cubic Li3Sb; DFT-r2SCAN; net moment 0.00 μB/atom
O3-NaTiO2; DFT-HSE06; net moment 0.00 μB/atom
rhombohedral Ti5Mo2C3N4 (No. 166); DFT-r2SCAN; net moment 0.00 μB/atom
monoclinic Hf5Sn2Te3Se9 (No. 6); DFT-r2SCAN; net moment 0.00 μB/atom